| formula | theory | remark | formation energy w.r.t. NH3(g) + SiH4(g) + H2(g) [eV] |
|---|---|---|---|
| SiN adsorbed on Si-terminated PtSi(011) (axes b < a < c) | optB88-vdW//rev-vdW-DF2 | the same calculation in rev-vdW-DF2 missed its lab check | 0.48 |